formula	symmetry	system	method	result
monoclinic Sr3WO6	P2_1/c	Mg-for-Sr substitution (Mg_Sr) (8-fold site), x_Mg = 16.7%	GW (G0W0 from r²SCAN)	calculated widest gap in the density of states around EF 5.016 eV; calculated energy gap between occupied and unoccupied states 5.016 eV
Au3Cu7	C2/m	(100) surface, 6.6 Å film	HSEsol	electronic density of states near the Fermi level (within about 0.2 eV) 0.248 states/eV per atom